Calculated properties

With r2SCAN with HSE06 band edges, we obtain for a Nb<sub>Ga</sub> center in ZnInGaO<sub>4</sub> (indium gallium zinc oxide) (R3m) (remark: a further charge may be stable) a max. stable charge state q of 2 e and a lower limit of the stable charge states of 0.00 e. With r2SCAN+rVV10, we obtain for a vacuum-separated HfO<sub>2</sub> (112) slab containing 8 cation planes and constructed from the tetragonal structure (space group P42/nmc) (indexed on a 3.6 × 3.6 × 5.2 Å cell, at -3% biaxial strain, bare) (remark: not checked against measurements; it may have no barrier to the lower form; only metastable) an interlayer spacing between cation layers 1 and 2 (numbered from the surface, averaged over both faces) of 1.622 Å, an interlayer spacing between cation layers 2 and 3 (numbered from the surface, averaged over both faces) of 1.949 Å, an interlayer spacing between cation layers 3 and 4 (numbered from the surface, averaged over both faces) of 1.939 Å and an interlayer spacing between cation layers 4 and 5 (numbered from the surface, averaged over both faces) of 1.835 Å. With transition-state theory on rev-vdW-DF2//r2SCAN+rVV10, we obtain for the reaction O-H* + Ru(cymene)(chd) → O-Ru(cymene)(chd·H)* (Ru(cymene)(chd) = (1,3-cyclohexadiene)(p-cymene)ruthenium) on amorphous SiO2 with 4.1 OH per nm² (1.45 nm² cell, gas at 10 Pa) (remark: this method missed its lab check on sticking probabilities; a lower path may exist; one patch of a glass that a learned potential made; the product can fall back, so it assumes a further step that takes 1 s; the saddle may be that of another motion; the slab has a lower form) a common logarithm of the net per-site reaction rate in s⁻¹ at 150 °C, competition from other reactions ignored of -5.7, a common logarithm of the net per-site reaction rate in s⁻¹ at 250 °C, competition from other reactions ignored of -7.7, a common logarithm of the net per-site reaction rate in s⁻¹ at 350 °C, competition from other reactions ignored of -9.1 and a common logarithm of the net per-site reaction rate in s⁻¹ at 450 °C, competition from other reactions ignored of -10.1. With RPBE on rescaled r2SCAN geometries, we obtain for a suspended 0.8 nm diameter [2-1-10]-oriented nanowire of Ru (ruthenium) (P6<sub>3</sub>/mmc) (10 atoms per repeat) (remark: this method missed its lab check on elements' work functions) a WF of 4.46 eV.